{"formula": "F-dosed single-layer MoS2, 2.9 F per nm²", "case": "recoil ejection of F from the surface, kick along the outward normal to the F atom, which has 1 F-Mo bond to the surface and is outermost, 1.40 nm² cell at 0 K", "xc": "r²SCAN molecular dynamics", "remark": "not checked against measurements", "outward E_kin of F after escape (estimate for 5.591 eV recoil) [eV]": 0.21, "outward E_kin of F after escape (estimate for 7.152 eV recoil) [eV]": 1.91}
{"formula": "pristine Al(110) after an uptake of 1.1 F atoms nm⁻²", "case": "recoil ejection of F from the surface, kick along the outward normal to the F atom, which has 1 F-Al bond to the surface and is outermost, 0.90 nm² cell at 0 K", "xc": "r²SCAN molecular dynamics", "remark": "not checked against measurements", "outward E_kin of F after escape (estimate for 8.008 eV recoil) [eV]": 1.88}